| Formula | Case | Theory | Remark | Minimum bond distance r_min(Ga–O) [angstrom] | max. Ga-O bond distance [angstrom] | Minimum bond distance r_min(Ga–F) [angstrom] | max. Ga-F bond distance [angstrom] | Shortest Ga–Cl bond length to the adsorbate [angstrom] | Longest Ga–Cl bond length to the adsorbate [angstrom] |
|---|---|---|---|---|---|---|---|---|---|
| fluorinated β-Ga2O3(010) with 2.9 terminal F and 8.7 μ-F per nm² | surface Ga atom (bonded to 2 O and 2 F, and to 2 Cl of the adsorbate; 0.9 Å below the adsorbate-free surface's top heavy atom) beside reacted HfCl4 (split into Cl3Hf (on F and Ga) and Cl (on Ga)), adsorbed at an areal density of 0.73/nm² | r²SCAN+rVV10 | the surface is metastable, as it has a lower form; other products may be lower | 1.89 | 1.92 | 1.94 | 2.00 | 2.45 | 2.57 |